First-principles data

We ran PBE0 on Ga_Hf–Ta_Hf in ordered Hf0.5Zr0.5O2 (Pc) (an ordered alloy) (remark: some electrons of Ga_Hf–Ta_Hf(-5) may be the host's own; Ga_Hf–Ta_Hf(-5) may not be converged; the host may rearrange around Ga_Hf–Ta_Hf(-5); some electrons of Ta_Hf(-3) may be the host's own) and found that its binding energy for (Ga_Hf-Ta_Hf)′′′′′ formed from Ga_Hf′′ + Ta_Hf′′′ (energy cost of separating the pair) is -0.26 eV.
When Zr_La in La3SbS6 (Cmc21) (site 8b at 0.19 0.4 0.08) is calculated with r2SCAN+rVV10 with HSE06 band edges, the number of unpaired electrons per defect of charge +1 is 0.00, the number of unpaired electrons per defect of charge 0 is 1 and the number of unpaired electrons per defect of charge -1 is 0.00.